Computed values

compound & space group & method & CIELAB lightness & CIE a* & CIELAB yellow-blue coordinate b* & colour coordinate C* (CIELAB) \\
\hline
Y3BiTe2 & Immm & r2SCAN+rVV10 & 58 & -3 & -6 & 7 \\
YRuZn & Pnma & r²SCAN & 83 & 0.00 & 0.00 & 1 \\
In2Ga2Sn & C2/m & r²SCAN & 92 & 0.00 & -1 & 1 \\
Ag2Au8Sb & P4/mmm & r²SCAN & 87 & -2 & 9 & 9 \\
Sc6Ru5Ge & Immm & r²SCAN & 73 & 0.00 & 5 & 5 \\
Ag3BO3 & R32 & r²SCAN & 50 & 4 & 3 & 5 \\
Au3Sn2Bi2 & C2/m & r2SCAN+rVV10 & 89 & -1 & 2 & 2 \\
Zr5Ga3O & P63/mcm & r²SCAN & 75 & 1 & 0.00 & 1 \\